Simulation summary

Formula	Space group	lab value	Method	Remark	E<sub>f</sub> [eV per atom]
Y<sub>3</sub>PtAl<sub>3</sub>Ge<sub>2</sub> (yttrium platinum aluminum germanide)	P-62m	-	r2SCAN	-	-1.00
Mg<sub>4</sub>AlGa<sub>3</sub>S<sub>10</sub> (magnesium aluminum gallium sulfide)	Cm	-	MACE-MPA-0+D3(BJ) (machine-learned potential)	-	-1.20
Pt-Cu-Al compound PtCuAl<sub>4</sub>	C2/m	-	r2SCAN+SOC	doubtful: it includes the strain energy of another functional's geometry	-0.59
Mg2Ag3In	P-3m1	-	PET-OMAD-S (machine-learned potential)	-	-0.20
Rh-Pt compound Rh<sub>5</sub>Pt<sub>4</sub>	I4/mmm	-	r2SCAN+SOC	doubtful: it includes the strain energy of another functional's geometry	-0.02
YBiO<sub>3</sub> (yttrium bismuth oxide)	R-3	-	LDA	doubtful: it includes the strain energy of another functional's geometry	-2.70
Pb<sub>4</sub>CdS<sub>3</sub>Se<sub>2</sub>	I4mm	-	r2SCAN	-	-0.66
Pt-Cu compound PtCu<sub>4</sub>	I4/mmm	-	SG4	doubtful: it includes the strain energy of another functional's geometry	-0.05
Cu2SnS3	Fdd2	Cu2SnS3 (phase not stated): formation enthalpy -263.79 kJ/mol (298 K, from measured reaction enthalpy plus reference data)	PBEsol+D3(BJ)	doubtful: it includes the strain energy of another functional's geometry	-0.41
Hg<sub>4</sub>Mg<sub>8</sub>Te<sub>7</sub>SSe<sub>4</sub>	P3m1	-	PBEsol	-	-0.66
ScPdCu	Cmcm	-	PBEsol	-	-0.58
AgBS<sub>2</sub>	R3c	-	PET-MAD-S 1.6 (machine-learned potential)	-	-0.40
Ir-Co compound IrCo<sub>8</sub>	I4/mmm	-	HSE06	doubtful: it includes the strain energy of another functional's geometry	-0.12
Sc4SnGeN	Cmcm	-	r2SCAN	-	-1.19
Ba-In compound BaIn	Cmcm	-	PBEsol	-	-0.48
HfMoO<sub>5</sub> (hafnium molybdenum oxide)	Pm	-	r2SCAN	-	-2.73
CaHfO<sub>3</sub> (calcium hafnate)	R-3	CaHfO3 (Pnma): formation enthalpy -433 kcal/mol, or -3.755 eV/atom (298 K)	SevenNet-0 (machine-learned potential)	-	-3.41
K4NaAt5	R-3m	-	mBEEF	doubtful: it includes the strain energy of another functional's geometry	-1.67
Ba4Se3Te	Pmmm	-	MACE-MPA-0 (machine-learned potential)	-	-1.98
CoNi4Al3	Cmmm	-	SevenNet-0 (machine-learned potential)	-	-0.52
HgGa<sub>2</sub>Po<sub>4</sub>	I-42m	-	PET-MAD-S 1.6 (machine-learned potential)	-	-0.17
Ti<sub>7</sub>VSi<sub>8</sub> (titanium vanadium silicide)	Pmmm	-	HSE06	-	-0.54
Y-Pd-Ga compound Y<sub>2</sub>PdGa	Fm-3m	-	HSE06	doubtful: it includes the strain energy of another functional's geometry	-0.84
In<sub>3</sub>BAs<sub>2</sub>Sb<sub>2</sub>	Cm	-	PBEsol	-	0.06
Ba-Ca compound Ba<sub>2</sub>Ca<sub>7</sub>	P-31m	-	HSE06	doubtful: it includes the strain energy of another functional's geometry	0.03
Ba-Ca-Au compound BaCa<sub>2</sub>Au<sub>2</sub>	Cmc2<sub>1</sub>	-	r2SCAN	-	-0.67
NbCr<sub>6</sub>Sn<sub>5</sub>Ge (niobium chromium tin germanide)	P-6m2	-	PBEsol	-	0.14
InGaTe<sub>5</sub> (indium gallium telluride)	Cmc2<sub>1</sub>	-	BEEF-vdW	doubtful: it includes the strain energy of another functional's geometry	-0.21
MgHf<sub>3</sub>N (magnesium hafnium nitride)	Cmcm	-	r2SCAN	-	-0.74
Mg-Pd-Cu compound MgPd<sub>2</sub>Cu	Fm-3m	-	vdW-DF3-opt2	doubtful: it includes the strain energy of another functional's geometry	-0.49
Zr2TaSeS4Te	Cm	-	r2SCAN+D3(BJ)	-	-1.44
SnGeSi<sub>4</sub>	P3m1	-	PBEsol	-	0.09